Calculations on a (010)-oriented surface of monoclinic As4BGa2In [Cm] (7.8 Å thick film) with DFT (r2SCAN) yield a calculated band gap of 1.1 eV.
With DFT (r2SCAN), we obtain for a (100)-oriented surface of tetragonal AgCo2Ni [I4/mmm] (7.1 Å thick film) a surface energy of 1.7 J/m2.